[r²SCAN+rVV10] AcAs (Fm-3m): formation energy = -1.78 eV/atom
[r2SCAN meta-GGA] RbAl3P6O20 (C2221): formation energy = -2.68 eV/atom
[r2SCAN meta-GGA] NaSnP (P63mc): formation energy = -0.39 eV/atom
[r²SCAN+rVV10] Hg3(SeO4)(TeO3)2 (P21): formation energy = -0.81 eV/atom
[r2SCAN meta-GGA] AgC2O2 (C2/m): formation energy = -0.40 eV/atom
[r²SCAN+rVV10] BaSrCu2 (P-6m2): formation energy = -0.03 eV/atom
[r2SCAN meta-GGA] Sr2CuSiH2 (R3m): formation energy = -0.47 eV/atom
[r2SCAN meta-GGA] NbP5O15 (C2): formation energy = -2.27 eV/atom
[r²SCAN+rVV10] NdTmSbTe3 (Pmm2): formation energy = -1.35 eV/atom
[r2SCAN meta-GGA] Ca2SbN3 (C2/m): formation energy = -0.66 eV/atom
[r2SCAN meta-GGA] Ba2PdSn (Amm2): formation energy = -0.68 eV/atom
[HSE06 hybrid DFT] Li5Al3Si2P2 (I-4m2): formation energy = -0.54 eV/atom
[r2SCAN meta-GGA] Co3B (tricobalt boride) (Pnma): formation energy = -0.11 eV/atom
[r²SCAN+rVV10] KNa2BP2 (I4/mmm): formation energy = -0.47 eV/atom
[r²SCAN+D4] Hf2Se3S3 (Pm): formation energy = -1.30 eV/atom
[r2SCAN meta-GGA] AuO (P42/mmc): formation energy = 0.05 eV/atom
[r2SCAN meta-GGA] LiRhH2 (P4/mmm): formation energy = -0.32 eV/atom
[r2SCAN meta-GGA] Ca3IrC4 (Immm): formation energy = -0.14 eV/atom
[r2SCAN meta-GGA] TaN (tantalum(III) nitride) (I41md): formation energy = -1.30 eV/atom; vs observed: TaN (phase not stated): formation enthalpy = -252.3 kJ/mol (298 K)
[r2SCAN meta-GGA] BeScF5 (I-4): formation energy = -3.93 eV/atom
[HSE06 hybrid DFT] Cu2GeS3 (copper germanium sulphide) (Cmc21): formation energy = -0.41 eV/atom; vs observed: Cu2GeS3 (Cc): formation enthalpy = -213.7 kJ/mol (298 K, EMF)
[r2SCAN meta-GGA] Ti36Al20N21 (P-3m1): formation energy = -1.31 eV/atom
[r2SCAN meta-GGA] filled skutterudite CeFe4P12 (Im-3): formation energy = -0.60 eV/atom
[r²SCAN+rVV10] Ag3I2Cl (Imm2): formation energy = -0.36 eV/atom
[r²SCAN+rVV10] RbBiCl3F (Pmma): formation energy = -1.91 eV/atom
[r2SCAN meta-GGA] NaTeO2F (Pnma): formation energy = -1.70 eV/atom
[r2SCAN meta-GGA] alpha-lanthanum metaborate: formation energy = -2.98 eV/atom
[r2SCAN meta-GGA] Sc2PdPt (Fm-3m): formation energy = -1.13 eV/atom
[r²SCAN+rVV10] RbSi4(SeH)3Se7 (P1): formation energy = -0.48 eV/atom
[r²SCAN+rVV10] InGaTe5 (I-4): formation energy = -0.29 eV/atom
[r2SCAN meta-GGA] Ir2Te3 (Pbcn): formation energy = -0.26 eV/atom
[optB86b-vdW] TlCl (thallium monochloride) (Cmcm): formation energy = -1.13 eV/atom; vs observed: TlCl (cubic, Pm-3m): formation enthalpy = -203.7 kJ/mol